According to PBEsol, Mg₂RhAg in Fm3̄m has a volume per atom of 16 Å³/atom.

According to r2SCAN+U, Tl2CoMnO6 in R3 has a magnetic moment per atom of 0.6 Bohr magnetons per atom.

At the r2SCAN level, ScMg₃Al₄B₁₆ in P6/mmm shows a ΔE_f of -0.3 eV/atom.

Experiment gives Be2SiO4 (phenakite, R-3) a bulk modulus of 208.6 GPa (298 K). At the r2SCAN level, Be2SiO4 in P-42m shows a compression modulus of 170 GPa.